Calculated properties

We ran r²SCAN on V5Zn (space group Cmmm, orthorhombic) (remark: metallic, and in good metals electrons carry most of the heat) and found that its carrier thermal conductivity at 300 K according to the Wiedemann–Franz law is 16 W/m-K, its Pugh's ratio B/G is 2.21, its longitudinal wave speed cL is 5.71 km/s, its vt is 3.03 km/s, its average sound velocity is 3.39 km/s, its Debye characteristic temperature is 422 K and its minimum lattice contribution to the thermal conductivity is 1.1 W/m-K.